Simulation summary

Formula, Symmetry, System, Theory, Frequency of the lowest Γ-point optical mode (negative values denote imaginary frequencies) [cm^-1]
Co2ZrGe2, I4/mmm, +1.6% biaxial strain in the (110) plane, r2SCAN, 129.8
HfS3, P21/m, +5.4% shear strain between [100] and [010], rVV10, 66.83